Calculated properties

We ran r2SCAN+rVV10 on GaMe3 adsorbed on bare hexagonal La2O3(0001) (molecular adsorption, coverage 0.83 nm⁻²) (remark: not checked against measurements) and found that its adsorption energy (negative if bound) is -1.85 eV.
We ran r²SCAN on Li(i) in monoclinic zirconium(IV) oxide [P2_1/c] (at the global minimum of its migration energy profile) (remark: a rival form or path lies close; not checked against measurements) and found that its relaxation volume at charge +1, Fermi level at the top of the valence band is 2.3 Å^3 and its relaxation volume ΔV_rel of the +1 charge state, Fermi energy at the conduction band edge is 2.5 Å^3.
We ran optB88-vdW//rev-vdW-DF2 on NO adsorbed on Al-terminated θ-CuAl2(001) (slab area 1.46 × 10⁻¹⁴ cm² per cell) (remark: not checked against measurements; the surface itself rearranges; lies above a mixture of thinner and denser layers in rev-vdW-DF2) and found that its average adsorption energy per adsorbate at a coverage of 4.1 nm⁻² (negative if bound) is -3.99 eV.
We ran HSE06 on r2SCAN geometries on a Ga atom (bonded to 5 O; 3.11 Å from the defect) at interstitial H (charge -1; as a hydroxyl; nearest metals Ga at 2.3 Å, Zn at 2.8 Å, Ga at 3.0 Å, Ga at 3.1 Å and Ga at 3.1 Å) in amorphous Ga-Zn oxide (Ga:Zn = 5:1) (remark: such values missed their lab check; a learned potential made the glass; metals trap two of the electrons, and in HSE06 such forms are almost never as stable as charge +1; the sign means little, as η is near 1) and found that its ⁷¹Ga quadrupolar coupling constant C_Q is 14.0 MHz.
We ran ωB97X-D3(BJ) on gaseous Pt(acac)(CH3) (acac: acetylacetonate) and found that its μ is 2.84 D.
We ran r2SCAN ΔSCF on an In atom (neighbours O at 2.05, 2.06, 2.08 and 2.09 Å; nearest metal In at 3.29 Å; 2.22 Å from the defect) at an O vacancy (charge +2; the missing O was bonded to 3 In and 1 Ga; nearest metals In at 2.2 Å, Ga at 2.3 Å, In at 2.5 Å, In at 2.6 Å and Ga at 3.8 Å) in amorphous In-Ga oxide (In:Ga = 1:1) (remark: not checked against measurements; a learned potential made the glass; without the cell's charged background, about 0.2 eV higher per unit of positive charge) and found that its In 3d BE shift vs. mean In BE of the defect-free film is 0.88 eV.
When the reaction Ru(dmbd)(CO)3 → C9H9O3Ru* + H* (by C-H scission; Ru(dmbd)(CO)3 = tricarbonyl(2,3-dimethylbutadiene)ruthenium) at a full inhibitor layer of butylphosphonic acid (bound by BuPO3H2 → PC4H10O3* + ½ H2; 5.7 per nm²) on pristine Ru(0001) (1.57 nm² slab cell, gas phase at 10 Pa) is calculated with transition-state theory on r2SCAN+rVV10 (remark: not checked against measurements; a structure isn't fully relaxed; a surface atom is drawn up, over an unknown barrier; from a constrained structure, not a true saddle; the final products' energy is unknown; the reference layer relaxed to a lower form; with estimated vibrations), the log₁₀ of the net reaction rate per surface site (s⁻¹) at 150 °C, side reactions ignored is -95.9, the log₁₀ of the net reaction rate per surface site (s⁻¹) at 250 °C, side reactions ignored is -78.1 and the log₁₀ of the net reaction rate per surface site (s⁻¹) at 350 °C, side reactions ignored is -66.0.
We ran B3LYP-D4/C-PCM on the fourth transition state in the aqueous cleavage of the Si-N bond of Si(NHSiH3)F2-NHSiH3 (a cluster model of silicon nitride) by water (helped by H3PO4) (3 further explicit waters, etchant at 1 mol/L, associative path; at this point: Si-O forms) and found that its Si-N bond distance (bond to the leaving group) is 1.892 Å, its imaginary frequency magnitude is 80 cm⁻¹, its Si···O distance for the bond being formed is 2.964 Å and its ∠(forming bond, bond to LG) is 97 °.
We ran HSE06 on Re(Zn) in cubic zinc telluride (ZnTe) [F-43m] (remark: spin-orbit coupling matters here, and is left out; less sure for a partly filled d or f shell) and found that its donor level (+1/0) above Ev is 0.97 eV and its donor level (+1/0) below Ec is 1.36 eV.
We ran PBEsol ΔSCF on r2SCAN+rVV10 geometries on an O atom (in C4H15HfN2O3Si; bonded to Si and Hf; accepting an H bond from O) of the adsorbed product of the step Hf-O-H* + SiH(NMe2)3 → Hf-O-SiH(NMe2)2* + HNMe2 (earlier: HfCl4 binds at O-H and loses Cl as HCl, then H2O replaces the grafted group's Cl with OH, releasing HCl (three times)) on α-cristobalite SiO2(101) with 4.9 single silanols per nm² (coverage 0.61 per nm²) (remark: not checked against measurements; the product may have lower forms) and found that its EB(O 1s) − EB(O 1s of O bonded to 2 H in gas-phase H2O) is -3.05 eV.
We ran HSE06 on r2SCAN+rVV10 geometries on tetragonal (P42/nmc) ZrO2 doped with 6.25 at.% Si (cation basis) (cell and ions relaxed to zero stress, single Zr30Si2O64 SQS cell) (remark: the same calculation in r2SCAN+rVV10 missed its lab check) and found that its relative energy with respect to the ferroelectric Pca2_1 phase is -31.5 meV per formula unit.
When the anatase polymorph of TiO2 with 1 Ga and 1 P incorporated substitutionally at Ti sites for every 8 formula units (energetically preferred among sampled configurations, mechanically free) is calculated with r2SCAN+rVV10 (remark: this method missed its lab check; these methods wrongly put other TiO2 phases below rutile), the ΔE vs. rutile is -5.4 meV per formula unit.
We ran HSE06 on r2SCAN+rVV10 geometries on Zn+Ti co-substituted rocksalt AlN (cation-site fractions: 16.7% Zn, 16.7% Ti) (cell and ions relaxed to zero stress, single Al32Zn8Ti8N48 SQS cell) (remark: this method missed its lab check) and found that its calculated bandgap energy (counting any defect levels) is 1.95 eV.
We ran PBE0-D3(BJ)/SMD//B3LYP-D4 with no outer waters on the aqueous complexation reaction Cu(H2O)4⁺ + CN⁻ = Cu(CN)(H2O)3⁰ + H2O (ligand, in any protonation state: cyanide) (remark: the same calculation in ωB97M-V/SMD missed its lab check; the method's mean absolute error on like measurements is 8.8 log units) and found that its log10 of the association constant at 25 °C is 19.6.
When cubic boron nitride (BN) [F-43m] (under [111] uniaxial tensile stress) is calculated with r²SCAN, the ε_trans (⊥ load, ⊥ [1-10]) at ε_axial = +1% is -0.1 %, the ε_trans (⊥ load, ⊥ [1-10]) at ε_axial = +2.5% is -0.2 %, the ε_trans (⊥ load, ⊥ [1-10]) at ε_axial = +5% is -0.3 %, the ε_trans (⊥ load, ⊥ [1-10]) at ε_axial = +7.5% is -0.5 %, the ε_trans (⊥ load, ⊥ [1-10]) at ε_axial = +8.8% is -0.6 % and the ε_trans (⊥ load, ⊥ [1-10]) at ε_axial = +9.5% is -0.6 %.
We ran PBEsol on H at the coincidence interface of Ir(111) with N-terminated WC-type TaN(0001) (one solute atom per 1.02 nm², matched at 16:13 surface cells, rotated by 13.9°, TaN strained by 2.7% and 2.7%) (remark: not checked against measurements; an idealized interface, with no sites tried inside the TaN) and found that its solute trapping energy at the most stable trap site relative to an interstitial site in bulk Ir, negative if trapped is -1.13 eV.
We ran dielectric-dependent r2SCAN hybrid on r2SCAN geometries on 30° Shockley partials in cubic boron monophosphide (BP) [F-43m] (Burgers vector 1/6⟨112⟩, line along ⟨110⟩, glide plane (111), core structure: shuffle set, without the glide set's core column, dipole array with cores 15 Å apart) (remark: the same calculation in r2SCAN missed its lab check; the structures' cores lie at unlike spacings) and found that its E_core − E_core(lowest structure in r2SCAN), B/P core average is 0.740 eV/Å.
We ran r2SCAN+rVV10 on the reaction N-H* + SiH(NMe2)3 → N-Si(NMe2)3* + H2 (SiH(NMe2)3 = tris(dimethylamino)silane) on amorphous Si3N4 with 4.3×10¹⁴ cm⁻² NH2 and 4.3×10¹⁴ cm⁻² NH (1.16 nm² of surface per supercell) (remark: one patch of a glass that a learned potential made; the slab has a lower form) and found that its H-H separation at the saddle point (bond formed in the reaction) is 1.19 Å, its Si–N separation at the saddle point for the bond that forms is 1.86 Å, its dTS(N–H) of the bond cleaved in the reaction is 1.18 Å, its dTS(Si–H) of the bond cleaved in the reaction is 1.91 Å and its lower limit of the transition-state imaginary frequency is 1034 cm⁻¹.
We ran PBEsol on rescaled r2SCAN geometries on interstitial Cl diffusion in cubic ruthenium monosilicide (RuSi) [Pm-3m] (remark: not checked against measurements; the small cell strains the interstitial, raising its energy; the small cell strains the saddle, raising its energy) and found that its activation barrier for 3D migration neglecting zero-point vibrational energy is 0.56 eV and its Em for 3D diffusion (incl. r2SCAN ZPE) is 0.56 eV.
We ran optB88-vdW//rev-vdW-DF2 on the reaction SiH3SiH2* → SiH3* + SiH2* on Si-terminated MnP-type RhSi(011) (axes b < a < c) (remark: not checked against measurements; an adsorbate has partly split) and found that its reaction energy with each species adsorbed separately is -0.50 eV.
We ran PBEsol on rutile-type TiO2 with 2 substitutional Y on the Ti sublattice and 1 vacancy on the O sublattice per 8-formula-unit cell (lowest-energy configuration found, (110) film under 0% biaxial strain, space group Imm2, ideal rutile axes with a ≤ b) (remark: not checked against measurements; for one orientation of the dopants) and found that its unit-cell edge length a is 4.757 Å, its lattice parameter b is 4.757 Å, its length of lattice vector c is 3.126 Å, its V/Z is 35.16 Å^3 and its maximum absolute deviation of the lattice angles α, β, γ from 90° is 6.3 °.
We ran r²SCAN on Ru(i) in zinc blende gallium monoarsenide (charge +2, atom: Ru with 4 Ga at 2.61 to 2.62 Å and 6 As at 2.79 to 2.80 Å, part of the defect) and found that its ground-state Bader charge of Ru is 0.09 e.
We ran HSE06 on r2SCAN+rVV10 geometries on monoclinic (P21/c) ZrO2 with Ti on 6.25% of the cation sites (clamped to the polar phase's (111) plane at 0% biaxial strain, in its own lowest orientation, one quasi-random Zr30Ti2O64 cell) (remark: not checked against measurements; the monoclinic phase is strongly distorted) and found that its energy relative to the polar orthorhombic Pca2_1 film is -2.6 meV per formula unit.
When interstitial C paired with Ag substituting for Cu in cubic copper (Cu) [Fm-3m] (108-site supercell, pair separation 3.06 Å, 3 common host neighbors, C coordinated by 6 Cu) is calculated with PBEsol on rescaled r2SCAN geometries (remark: not checked against measurements), the binding energy Eb (positive values indicate an attractive interaction) is 0.081 eV.
When the gas-phase protolysis Ru(C2H5)Cp(CO)2 + HCOOH → Ru(HCOO)Cp(CO)2 + C2H6 is calculated with transition-state theory with Eckart tunneling on PBE0-D3(BJ)//ωB97X-D3(BJ) (remark: the same calculation in ωB97M-V missed its lab check on rates; one step's saddle wasn't found in DFT), the log10 rate constant (cm3 molecule-1 s-1, 100 °C, high-P limit) is -29.1, the log10 rate constant (cm3 molecule-1 s-1, 200 °C, high-P limit) is -26.1, the log10 rate constant (cm3 molecule-1 s-1, 300 °C, high-P limit) is -24.1 and the log10 rate constant (cm3 molecule-1 s-1, 400 °C, high-P limit) is -22.7.
We ran r²SCAN on amorphous Si3N4 with one added Ga atom (charge state +2, ground-state site in each structural model, averaged over models) (remark: a learned potential made the glass; the guest binds to a flaw of the glass in some cells; charge or spin leaves the guest in some cells) and found that its Ga Bader charge is 1.33 e and its spin moment of the whole cell (N↑ − N↓) is 1 μ_B.
We ran transition-state theory on PBE0-D3(BJ) on the gas-phase reaction Ti(NEt2)4 + NH3 → Ti(NH2)(NEt2)3 + HNEt2 (remark: not checked against measurements; the barrier from the reactants' complex may be much higher) and found that its log10 of the rate per molecule in s⁻¹ at a co-reactant partial pressure of 100 Pa and 200 °C is -5.6, its log10 of the rate per molecule in s⁻¹ at a co-reactant partial pressure of 100 Pa and 300 °C is -4.4 and its log10 of the rate per molecule in s⁻¹ at a co-reactant partial pressure of 100 Pa and 400 °C is -3.4.
We ran r2SCAN+rVV10 on the reaction Si-O + H2O → Si-OH + H-O of one molecule with one Si-O bond in organosilicate glass (SiCOH) with CH2 as a quarter of its bridges (modelled as Si32C16O48H32) (at one 1.63 Å bond picked for a low transition state, with the attacked Si bonded to 3 O and 1 C, and the leaving O to 2 Si at an angle of 138° to the bond) (remark: the glass is a bond-switching model; the highest of 2 saddles; rough, as the saddle's unstable mode wasn't resolved) and found that its zero-point energy correction to the transition-state energy relative to the free gas and the empty glass is 0.07 eV.
When the reaction triazole → C2H2N3* + H* (by C-H scission; triazole = 1,2,4-triazole) on bare W(110) (1.13 nm² cell, gas at 10 Pa) is calculated with transition-state theory on optB88-vdW//r2SCAN+rVV10 (remark: r2SCAN+rVV10 missed its lab check on sticking probabilities; a higher saddle may lie on the way; an upper limit; no saddle was found), the lg of the reactive collision probability at the surface at 250 °C is 0.0.
When a substrate-free HfO2 film 6 cation layers thick, cut parallel to the (001) plane of the antipolar Pbca crystal (indices for (a, b, c) = (10.0, 5.2, 5.0) Å, 5 H2O(ads) per 52 Å² on each side) is calculated with LDA on r2SCAN+rVV10 geometries (remark: the same calculation in r2SCAN+rVV10 missed its lab check), the specific surface energy (mean of both faces, relative to the crystal and free H2O at 0 K) is -0.64 J m-2 and the E_ads per H2O on the clean slab (negative if exothermic) is -1.726 eV.
When an In atom (bonded to 5 O; 2.56 Å from the defect) at an O vacancy (charge +2; the missing O was bonded to 4 In; nearest metals In at 2.1 Å, In at 2.3 Å, In at 2.3 Å, In at 2.6 Å and Zn at 3.0 Å) in amorphous oxide of In and Zn in the atomic ratio 1:1 is calculated with LAK on r2SCAN geometries (remark: such values missed their lab check, which had only other elements; a learned potential made the glass), the nuclear quadrupole interaction constant C_Q(¹¹⁵In) is 292 MHz.
We ran rev-vdW-DF2 on CF3CO adsorbed on Rh(111) precovered with 4.0 I per nm² (1.01 nm² cell) and found that its net adsorbate charge (Bader partitioning of the electron density) is -0.45 e, its adsorption-induced work function shift Δφ is 0.35 eV and its top harmonic vibrational frequency of the adsorbed species is 1412 cm⁻¹.